First-principles data

a 4-atom Ag cluster on bare α-Al2O3(0001), unreacted with the surface | HSE06+D3(BJ)//r²SCAN+rVV10 (remark: the same calculation in r2SCAN+rVV10 missed its lab check; the flat form isn't level) | energy of the heaped or upright form less the flat-lying form 0.48 eV
Ir_5/SiO2(101) (α-cristobalite, 4.9 Si-CH3 nm⁻²), not reacted with the substrate | rev-vdW-DF2 (remark: the same calculation in r2SCAN+rVV10 missed its lab check; rests on an intact structure that is metastable against reacting with the surface; the flat form isn't level) | energy of the heaped or upright form less the flat-lying form -0.81 eV
rhenium cluster containing 6 atoms, supported on tungsten(110), not reacted with the substrate | r²SCAN+rVV10 (remark: this method missed its lab check) | energy of the heaped or upright form less the flat-lying form 1.45 eV
6-atom manganese nucleus on the clean AlN(10-10) surface, not reacted with the substrate | rev-vdW-DF2 (remark: the same calculation in r2SCAN+rVV10 missed its lab check; a larger cell may hold a lower, longer shape) | energy of the heaped or upright form less the flat-lying form -0.12 eV
Ir 4-atom cluster supported on TiN(111) with a complete NH layer occupying the next layer of N sites, not reacted with the substrate | PBEsol (remark: the same calculation in r2SCAN+rVV10 missed its lab check; a lower flat form between the capping groups may have been missed; rests on an intact structure that is metastable against reacting with the surface; an idealized termination) | energy of the heaped or upright form less the flat-lying form -2.14 eV
adsorbed Ir4 cluster on the basal plane of monolayer 1T-PtSe2, not reacted with the substrate | PBEsol (remark: the same calculation in r2SCAN+rVV10 missed its lab check; a much lower form may have been missed; rests on an intact structure that is metastable against reacting with the surface) | energy of the heaped or upright form less the flat-lying form -1.11 eV
a 5-atom Ag cluster on Si(111), with one CH3 on each top Si atom, unreacted with the surface | r²SCAN+rVV10 (remark: this method missed its lab check; the program warned about an electronic state) | energy of the heaped or upright form less the flat-lying form 0.13 eV
Au_2 on clean W-terminated WC(0001), not reacted with the substrate | r²SCAN+rVV10 (remark: this method missed its lab check) | energy of the heaped or upright form less the flat-lying form 1.91 eV
a 3-atom Rh cluster on monolayer MoSe2, unreacted with the surface | rev-vdW-DF2 (remark: the same calculation in r2SCAN+rVV10 missed its lab check; rests on an intact structure that is metastable against reacting with the surface) | energy of the heaped or upright form less the flat-lying form 0.17 eV
aluminum cluster containing 6 atoms, supported on molybdenum(110), not reacted with the substrate | PBEsol (remark: the same calculation in r2SCAN+rVV10 missed its lab check) | energy of the heaped or upright form less the flat-lying form 1.14 eV
adsorbed W2 cluster on the basal plane of monolayer 1T-HfS2, not reacted with the substrate | rev-vdW-DF2 (remark: the same calculation in r2SCAN+rVV10 missed its lab check; rests on an intact structure that is metastable against reacting with the surface) | energy of the heaped or upright form less the flat-lying form 0.76 eV
rhodium cluster containing 4 atoms, supported on platinum(111), not reacted with the substrate | r²SCAN+rVV10 (remark: this method missed its lab check; includes a change of the slab's own moment; the program warned about an electronic state; its magnetic state differs between methods) | energy of the heaped or upright form less the flat-lying form 1.23 eV
cobalt cluster containing 4 atoms, supported on rhodium(111), not reacted with the substrate | r²SCAN+rVV10 (remark: this method missed its lab check; the slab's magnetism may be an artefact) | energy of the heaped or upright form less the flat-lying form 1.07 eV
adsorbed rhodium cluster of 4 atoms on single-layer WS2, not reacted with the substrate | r²SCAN+rVV10 (remark: this method missed its lab check) | energy of the heaped or upright form less the flat-lying form -0.70 eV
adsorbed nickel cluster of 4 atoms on single-layer WSe2, not reacted with the substrate | rev-vdW-DF2 (remark: the same calculation in r2SCAN+rVV10 missed its lab check; rests on an intact structure that is metastable against reacting with the surface; the flat form isn't level) | energy of the heaped or upright form less the flat-lying form -0.79 eV
adsorbed silver cluster of 3 atoms on single-layer MoS2, not reacted with the substrate | rev-vdW-DF2 (remark: the same calculation in r2SCAN+rVV10 missed its lab check) | energy of the heaped or upright form less the flat-lying form -0.28 eV